1. rhombohedral MgHg3S2Se2 [R3m], +2% biaxial (0001) strain at constant perpendicular cell length: r²SCAN reflectance R at λ = 589 nm 25.12 %, 589 nm refractive index 2.853, Im(ñ) at 589 nm 0.628, 193 nm refractive index 2.207, Im(ñ) at 193 nm 1.513
2. orthorhombic V2Sn [Cmcm], cell parameters taken from V2Al: GGA-PBEsol reflectance R at λ = 589 nm 55.85 %, 589 nm refractive index 3.949, 193 nm refractive index 1.795, Im(ñ) at 193 nm 2.326